When C10H16N4O2 (P-1) is calculated with r2SCAN+rVV10, the average QTAIM atomic volume of C is 7.2 Å³, the average QTAIM atomic volume of H is 6.3 Å³, the average QTAIM atomic volume of O is 13.5 Å³ and the average QTAIM atomic volume of N is 13.6 Å³.

When BeCr2PaO6 (P1) is calculated with r2SCAN+U, the cell volume per atom is 11.2 Å³ per atom.